First-principles data

## CHCCHC adsorbed on the Al/Ru-terminated RuAl(110) surface
rev-vdW-DF2 results
shortest interfacial C–Ru bond, adsorbate C to surface Ru: 1.91 Å
shortest interfacial C–Al bond, adsorbate C to surface Al: 2.23 Å
longest C-C bond length in the adsorbate: 1.43 Å
d_max(C-H) within the adsorbate: 1.10 Å